{"formula": "β-silicon nitride", "case": "N-site Sb (Sb_N), charge +1, spin 1/2, on the N site with 3 Si at a mean 1.74 Å, about Cs symmetry, nucleus: N with 3 Si at 1.75 to 1.76 Å, 2.69 Å from the atom with the most spin, mean of 2 alike", "xc": "DD-PBE0 on HSE06 geometries", "remark": "this charge is never the stable one", "¹⁴N isotropic hyperfine coupling constant [MHz]": 24.5, "axial part b of the ¹⁴N hyperfine interaction (A∥ = a_iso + 2b) [MHz]": 6.44, "¹⁴N quadrupole coupling constant e²qQ/h [MHz]": -2.08, "local spin population from Voronoi analysis [electrons]": 0.123}